monoclinic SrReN3 (No. 15); DFT-r2SCAN; hole mass m_h at 7 degrees from [101] 5.8 mₑ; m_h* (23° from c) 7.1 mₑ; m_h* (∥ b) 13 mₑ